First-principles data

the F⁻ + RuO3⁺ ion-pair channel of gas-phase RuO3F under electron impact was studied in PBE0-D3(BJ)//ωB97X-D3(BJ) (remark: not checked against measurements; the double hybrid and the other functionals disagree), where its thermochemical threshold at 0 K equals 10.73 eV.